First-principles data

formula  symmetry  case  method  result  measured
LiTiAu2Sn2  P-4m2  no spin  DFT-r2SCAN  density 9.06 g/cm³; cohesive energy 3.70 eV/atom; states at Fermi level 0.444 per eV per atom  -
Ba2TiNbS6  P-6m2, hexagonal  -  r2SCAN+rVV10  density 4.38 g/cm³; energy above competing phases -11 meV/atom; cohesive energy 5.35 eV/atom; states at Fermi level 0.08 per eV per atom  -
Na4Ni3MnO8  R-3m  -  DFT-r2SCAN  density 4.75 g/cm³; energy above competing phases 8 meV/atom; cohesive energy 4.36 eV/atom; states at Fermi level 0.34 per eV per atom  -
MgMn5As4  Ima2  -  DFT-r2SCAN  density 4.65 g/cm³; cohesive energy 3.40 eV/atom  -
NaCo2InS4  P-3m1, trigonal  -  DFT-r2SCAN  density 4.05 g/cm³; cohesive energy 3.86 eV/atom  -
BaEu2(BO3)2  Cm, monoclinic  -  DFT-r2SCAN  density 6.09 g/cm³; energy above competing phases 37 meV/atom; cohesive energy 6.26 eV/atom; states at Fermi level 0.10 per eV per atom  -
Li2PdGa  F-43m, cubic  -  DFT-PBE  density 5.56 g/cm³; cohesive energy 2.93 eV/atom; states at Fermi level 0.37 per eV per atom  -
BiTe2S  Cmcm  -  optB86b-vdW  density 7.34 g/cm³; energy above competing phases 127 meV/atom; states at Fermi level 0.32 per eV per atom  -
half-Heusler LiMgSb  -  -  DFT-r2SCAN  density 3.48 g/cm³; energy above competing phases -85 meV/atom; cohesive energy 2.65 eV/atom  -
BeCl2  P-3m1  -  vdW-DF3-opt2  density 2.59 g/cm³; energy above competing phases 234 meV/atom  BeCl2 (phase not stated): density 1.899 g/cm³ (298 K)
CeMgSi2Te6  R3, rhombohedral  -  DFT-r2SCAN  density 4.86 g/cm³; cohesive energy 3.52 eV/atom  -
Si(CN)Cl3  R3m, rhombohedral  -  r2SCAN+D4  density 1.66 g/cm³; energy above competing phases 340 meV/atom  -
NaFe2F6  P312, trigonal  -  r2SCAN+U  density 3.53 g/cm³; energy above competing phases 23 meV/atom  -
ThI2Cl2  I41md, tetragonal  -  r2SCAN+rVV10  density 5.48 g/cm³; cohesive energy 4.28 eV/atom  -
MgTe  Pnnm  -  r2SCAN+rVV10  density 3.74 g/cm³; cohesive energy 3.15 eV/atom  MgTe (phase not stated): cohesive energy 132 kcal/mol (four-coordinate structure); MgTe (wurtzite, P63mc): density 3.86 g/cm³ (calculated density)
KYbF3  Pnma, orthorhombic  -  DFT-PBE  density 4.88 g/cm³; energy above competing phases -6 meV/atom; cohesive energy 4.49 eV/atom; states at Fermi level 0.69 per eV per atom  -